DFT results

MgNi4P2 (R-3m), (11-20) surface, 3.8 Å film / DFT-PBEsol / work function φ: 4.5 eV
InTlCu2Te4 (C2) / CAM-B3LYP (remark: doubtful: it includes the strain energy of another functional's geometry) / mixing energy relative to CuInTe2 and CuTlTe2 in the I-42d structure: -5.468 meV per atom
Ru2Zr3Si4 (C2/m) / DFT-r2SCAN / a-axis length: 10.17 angstrom / b: 4.016 angstrom / c-axis length: 7.714 angstrom
PtRh2Fe(100) (I-4m2), 3.8 Å thick layer / DFT-r2SCAN / DOS within ~0.2 eV of E_F: 1.040 states/eV per atom / spin polarization P close to the Fermi level: -35.05 % / largest single-site spin moment (m_max): 3.396 μ_B
RhAs(100) (Pnma), 8.4 Å thick layer / DFT (LDA) (remark: doubtful: it includes the strain energy of another functional's geometry) / specific surface energy: 2.0 J/m²
Al4Se4TeS (Pmm2) / DFT-r2SCAN (remark: doubtful) / conduction-band effective mass: 0.50 m0
HfSc4Mg3 (P4/mmm), neutral Sc antisite on the Mg site (Sc_Mg) (site 1 of 2), relative to the pure elements, supercell of 32 atoms / r2SCAN+D3(BJ)-ATM / formation energy: 0.4 eV
CuLaO3(010) (Ama2), 19.0 Å thick layer / r2SCAN+rVV10 / IP: 4.9 eV
Sc3SiS2 (Immm), neutral S interstitial, 30-atom cell / DFT-r2SCAN / maximum host-atom displacement: 0.291 angstrom
WNa6P4 (P63mc), S substitutional on P (S_P) (7-fold site), 1/16 substitution / DFT-r2SCAN / calculated largest eigenvalue gap in the neighborhood of the Fermi level: 1.233 eV / calculated highest occupied to lowest unoccupied eigenvalue gap: 0.000 eV
Pd2Pt5Y (Pbam), Ni substitutional on Pd (Ni_Pd), 1/8 substitution / DFT-PBEsol / DOS within ~0.4 eV of E_F: 1.065 states/eV per atom / spin polarization P close to the Fermi level: -4.42 % / cell spin magnetic moment: 1.109 μ_B / largest single-site spin moment (m_max): 0.465 μ_B
Y2Sb, (001) film, about 8 Å thick, with Sc for the outermost Y / DFT-HSE06 / calculated E_g: 0.0 eV
Zr2VCN2 (Imm2), (010) surface, 9.0 Å film / AM05 / DOS within ~0.2 eV of E_F: 0.379 states/eV per atom
PtHf6P2(10-10) (P-62m), 12.7 Å thick layer / MACE-MPA-0 (machine-learned potential) / specific surface energy: 1.3 J/m²
GaNi3Pt4 (I4/mmm) / PET-OMat-S (machine-learned potential) / modulus of rigidity (Hill average): 72.43 GPa / Hill Young's modulus E_H: 194.6 GPa / elastic modulus C11: 284.8 GPa / elastic modulus C12: 171.8 GPa / elastic modulus C13: 176.2 GPa / elastic modulus C33: 251.5 GPa
δ-AuSn (P63/mmc), W substituting for Au, 1 in 16 / DFT-r2SCAN / DOS within ~0.4 eV of E_F: 0.421 states/eV per atom